Calculated properties

formula; space group; theory; magnetic moment [μB/atom]
ordered TiI₂.₅Br₀.₅; Amm2, No. 38; r²SCAN+U+rVV10; 0.00
Cs₃NaPu₂Br₉; P-3m1, No. 164; r²SCAN+U; 0.73
K₃InV₂Cl₉; P-3m1, No. 164; r²SCAN+U+rVV10; 0.00
CrMn₂Si₆; C222, No. 21; r2SCAN; 0.00
CeMo2Si2C; P4/mmm; r2SCAN; 0.00
CuPd₂F₆; C2/c, No. 15; r²SCAN+rVV10; 0.00
La5Pt2In; I4/mcm; r2SCAN; 0.05
FeRu3; Pmmn; r2SCAN; 0.00